First-principles data

r2SCAN gives the Rh2BaGe2(101) surface (I4/mmm) (Ge-terminated, with Rh beneath) a tensile surface stress τ averaged over in-plane directions of 0.6 N/m.
r2SCAN predicts that the AuNi4Tm(110) surface (F-43m) (terminated by half a plane of Ni, with TmNi2Au beneath) has a tensile surface stress τ averaged over in-plane directions of 1.6 N/m.